BLYP run on ThCr2Si2-type BaPd2As2 finished: formation energy = -0.7 eV per atom
HSEsol run on stannite Cu2CdSnSe4 in I-42m, #121 finished: theoretical band gap = 0.7 eV [experiment: band gap = 0.94 eV (stannite, 300 K, direct, average or recommended value)]